WC predicts that tetragonal Pd₆CdSb in P4/mmm has a D(E) averaged from about 0.2 eV below to about 0.2 eV above EF of 0.660 states/eV per atom.
vdW-DF3-opt1 gives ZnAl5 in Cmmm (on the lattice of ZnGa5) a D(E) averaged from about 0.2 eV below to about 0.2 eV above EF of 0.402 states/eV per atom.
DFT (LDA) gives rhombohedral Cd₄PbTe₅ in R-3m (remark: doubtful) a D(E) averaged from about 0.2 eV below to about 0.2 eV above EF of 0.347 states/eV per atom.
DFT (r2SCAN) predicts that orthorhombic PtSi₄ in Ccce has a D(E) averaged from about 0.2 eV below to about 0.2 eV above EF of 0.078 states/eV per atom.